| Crystal | Symmetry | System | Method | Remark | Migration barrier within the (001) plane [eV] | Upper bound on the barrier to 3D long-range migration, Em [eV] | Energy of the highest solute–vacancy exchange transition state above the lowest-energy solute–vacancy pair [eV] |
|---|---|---|---|---|---|---|---|
| N3Nb4 | I4/mmm, tetragonal | vacancy-assisted In migration, substitutional on the Nb site, paired with V_Nb | RPBE on r2SCAN geometries | not checked against measurements; activation energies built on it missed their lab check | 3.76 | 4.15 | 2.52 |